Calculated properties

compound, space group, method, calculated smallest direct gap [eV]
Na₂CuTaS₄, I4̄2m, TASK, 1.784